Computed values

Crystal & Symmetry & Method & Remark & Result \\
\hline
K2NaHTe & P4/mmm & r2SCAN+rVV10 & - & Te 5p orbital occupancy per atom 5.3; DOS-weighted average of E − E$_{VBM}$ over occupied Te 5p states -0.70 eV \\
RbBaPS4 & Pnma & r2SCAN+rVV10 & - & bulk modulus divided by modulus of rigidity 2.12; longitudinal wave speed c$_L$ 3.47 km/s; transverse speed of sound 1.87 km/s; average acoustic velocity 2.08 km/s; T$_{Debye}$ 205 K; minimum lattice thermal conductivity κ$_{min}$ 0.44 W/mK \\
NaLiHfBr6 & P-31c & r2SCAN+rVV10 & - & enthalpy of formation -1.67 eV per atom \\
BaSrAg2Se2F2 & P4mm & r²SCAN & - & F 2p orbital occupancy per atom 5.7; DOS-weighted average of E − E$_{VBM}$ over occupied F 2p states -5.13 eV \\
intermetallic La$_4$NiBi$_2$ & I4/mmm & r2SCAN+rVV10 & - & EFG tensor eigenvalue V$_{zz}$ for Ni -16.2 ×10²¹ V/m²; EFG asymmetry parameter η at the Ni site 0.00; size of the Ni NMR quadrupolar coupling C$_Q$ 63.3 MHz; highest Ni NQR frequency 31.6 MHz; EFG tensor eigenvalue V$_{zz}$ for Bi -9.09 ×10²¹ V/m²; EFG asymmetry parameter η at the Bi site 0.00 \\
Rb$_3$Pm(BO$_3$)$_2$ & P$\bar{3}$m1 & HSE & 4f levels left out & calculated direct band gap 4.37 eV \\
C$_{17}$H$_{18}$N$_2$OS & P$\bar{1}$ & HSE & - & calculated direct band gap 3.84 eV; calculated electronic band gap E$_g$ with SOC included 3.83 eV \\
intermetallic Sr$_2$AgAu$_3$In$_4$ & P$\bar{4}$m2 & r²SCAN & - & electronic DOS at the Fermi energy 0.44 per eV per atom \\
Tl$_2$MgGeSe$_4$ & I$\bar{4}$2m & r2SCAN+rVV10 & - & average electron effective mass 0.40 m0 \\
Dy3CuSnS7 & P63 & r²SCAN & - & incompressibility 66 GPa \\
Ba2NiCuP2 & P-6m2 & r²SCAN & - & incompressibility 69 GPa \\
C$_{13}$H$_{13}$N$_3$OS & P2$_1$ & r2SCAN + spin-orbit coupling & - & magnitude of the valence-band spin splitting 0.00 meV; SOC-induced conduction-band spin splitting 0.00 meV \\